DFT results

cesium lutetium zinc sulfide (CsLuZnS<sub>3</sub>) (Cmcm) by r2SCAN+rVV10 => elastic tensor component C<sub>11</sub> 88.9 GPa, elastic tensor component C<sub>12</sub> 18.2 GPa, elastic tensor component C<sub>13</sub> 14.4 GPa, elastic tensor component C<sub>22</sub> 49.3 GPa, elastic tensor component C<sub>23</sub> 13.8 GPa, elastic tensor component C<sub>33</sub> 107 GPa
barium rhodium iodide (Ba<sub>5</sub>RhI<sub>5</sub>) (C2/m) by r2SCAN+rVV10 => principal component of the electric field gradient at the rhodium site -30.8 ×10²¹ V/m², (V<sub>xx</sub> − V<sub>yy</sub>)/V<sub>zz</sub> at the Rh site 0.02